Calculated properties

low-density amorphous InGaZnO4 (5.53 g/cm³), In atom (neighbours O at 2.06, 2.10 and 2.16 Å; nearest metal In at 3.28 Å; 2.38 Å from the defect) with the most spin in its sphere at an O vacancy (charge +1; the missing O was bonded to 3 In and 1 Ga; nearest metals Ga at 2.2 Å, In at 2.3 Å, In at 2.4 Å, In at 2.8 Å and In at 3.0 Å) by r2SCAN (remark: a learned potential made the glass; this form is never the stable one in HSE06) => integrated s spin density within the atom's PAW sphere 0.165 electrons, p-orbital spin population in the atom's PAW sphere 0.103 electrons, d-projected spin population within the atomic PAW sphere -0.006 electrons